Simulation summary

crystal  symmetry  system  theory  remark  result
a 5-layer stack of MoS2 in AbA CaC BcB CbC BcB stacking  -  sites lettered from the bottom, anions in capitals  r2SCAN+rVV10  not checked against measurements  mean electrostatic potential at the atomic positions in layer 5 referenced to that in layer 4 (bottom layer counted first) -7.4 mV; 2D electron density gained by layer 5 from layer 4 beneath it 0.07 ×10¹² cm⁻²
pristine freestanding hexagonal SiO$_2$ bilayer with one NO molecule on it  -  -  RPBE-D3(0) on r2SCAN+rVV10 geometries  r2SCAN+rVV10 missed its lab check on the few such cases measured; partly strain, at r2SCAN+rVV10's lattice constant  permeation TS energy (gas-phase reference) 0.70 eV; barrier to pass through the sheet from its deepest physisorption well 0.80 eV; activation energy E$_a$ from the in-pore minimum to the highest point of the crossing path 0.61 eV
monoclinic HfO$_2$  No. 14  Ru interstitial (Ru$_{i}$), net magnetization 1 μB (q = +3), 2 μB (q = +2)  HSE06  the spin is unsure  offset ΔQ of the potential energy curve minima for charge states +3 and +2 4.06 amu^½ Å; maximum atomic displacement between charge states +3 and +2 0.48 Å
monoclinic ZrO$_2$  No. 14  Zr-site As (As$_{Zr}$), charge -1, atom: As with 3 O at 1.82 to 1.86 Å, part of the defect  HSE06 ΔSCF on r2SCAN geometries  such values missed their lab check  As 3d core-level binding energy shift relative to substitutional As on the Zr site in charge state +1 -1.66 eV
Ti substituting for Si at the coincidence interface of C54 TiSi2(001) with Ta-terminated WC-type TaN(0001)  -  substituting for Si 1.0 Å from the interface plane, one antisite atom per 1.38 nm², matched at 7:19 surface cells, rotated by 4.2°, TaN strained by -1.2% and -1.8%, with a the shortest axis and c the longest  r²SCAN  not checked against measurements; an idealized interface, with no sites tried inside the TaN; the host has moments that may be an artifact  energy change on moving the solute from a substitutional site in bulk TiSi$_2$ to the segregation site -0.83 eV
C15 LaOs2  Fd-3m  r2SCAN structure  r2SCAN with spin–orbit coupling + Boltzmann transport with a constant relaxation time  the same calculation in r2SCAN missed its lab check on Hall coefficients for a constant mean free path  low-field ordinary Hall constant at 295 K (positive if hole-like) 0.249 ×10⁻¹⁰ m³/C
Y-doped antipolar orthorhombic Pbca ZrO$_2$ with 6.25% Y on the cation sites and 1.56% charge-compensating O vacancies on the O sites  -  lattice-matched to the polar phase's (001) plane under -2% biaxial strain, own minimum-energy orientation, cation disorder from a single Zr$_{30}$Y$_2$O$_{63}$ SQS  HSE06 on r2SCAN+rVV10 geometries  not checked against measurements  HOMO energy relative to the polar Pca2_1 film, anion-aligned -0.16 eV; conduction-band offset relative to the polar Pca21 film (anion-aligned) -0.05 eV
isolated neutral Cr–Ga atom pair  -  vs. E$_{cm}$, classical scattering on the repulsive part of V(r), lowest state found  scalar-relativistic r2SCAN  not checked against measurements  elastic momentum-transfer cross section Q$_m$ at 100 eV 3.59 Å²; elastic momentum-transfer cross section Q$_m$ at 300 eV 2.16 Å²; elastic momentum-transfer cross section Q$_m$ at 1000 eV 1.10 Å²; elastic momentum-transfer cross section Q$_m$ at 3000 eV 0.571 Å²